DFT results

Q: What does PBEsol give for AgAlTi (P63/mmc) (constrained to the TiPdAl lattice)?
A: The computed band gap is 0.00 eV.

Q: What does MACE-MPA-0 (machine-learned potential) give for Sr2IrZnC (P4/mmm)?
A: The elastic constant C44 is 13.97 GPa, the Poisson's ratio (Hill average) is 0.298, the longitudinal speed of sound in a polycrystal is 3.833 km/s, the transverse speed of sound in a polycrystal is 2.055 km/s and the elastic Debye temperature is 236.4 K.

Task: estimate the r2SCAN result for MgZn (Cmmm).
Answer: volume 17.4 Å³/atom

Q: What does r2SCAN give for Ni4W (I4/m) (+2.4% strain along [110], no Poisson relaxation) (remark: without LO-TO splitting)?
A: The highest zone-center phonon is 261 cm-1.